When HfZrTi8Mn2 (space group P-1) is calculated with r2SCAN meta-GGA, the mean Hf–neighbor distance (14 nearest neighbors) is 3.003 angstrom.